r²SCAN run on Y-doped InP (F-43m, 6.1×10²⁰ cm⁻³, 3.12% of In sites substituted), periodic array of neutral dopants, at the undoped r2SCAN+rVV10 lattice (remark: not checked against measurements) finished: average relative change in lattice parameter for an unconstrained cell = 0.225 %, linear lattice strain per unit dopant concentration = 3.66 Å3, computed bandgap shift caused solely by the dopants' lattice strain = -0.039 eV